Simulation summary

Crystal & Symmetry & System & Theory & Volume [Å³/atom] \\
\hline
Ga2PSb & P3m1 & - & PET-OMAD-S (machine-learned potential) & 24.1 \\
MoSn2Te6 & C2/m & - & rev-vdW-DF2 & 29.5 \\
Ga2BAs3 & P3m1 & - & PBEsol & 19.6 \\
Ge$_{3}$N$_{8}$Si$_{3}$ & P$\bar{6}$ & +1% biaxial strain parallel to (0001) & SevenNet-l3i5 (machine-learned potential) & 11.8 \\